DFT results

According to HSE06 ΔSCF on r2SCAN+rVV10 geometries, a surface Hf atom (bonded to 6 O, and to N of the adsorbate; 0.8 Å below the adsorbate-free surface's top heavy atom) beside intact adsorbed SiMe3(NMe2) on bare (-111) surface of monoclinic HfO2 (surface concentration Γ = 0.76 nm⁻²) (remark: its lab check passed, but had no case like this; less sure for a transition metal in a compound) has a ΔE_B(Hf 4f7/2) relative to the substrate line of -0.10 eV.